crystal; system; functional; ideal shear stress τ_max [GPa]; shear strain γ at the maximum of the stress–strain curve [%]
ludwigite-type Cu2FeO2(BO3); plane: (0 1 0), along: 1 0 0; r2SCAN+U; 7.1; 19